DFT results

CuFeBr4 [#112] by r2SCAN+rVV10 -> calculated band-gap energy 1.3 eV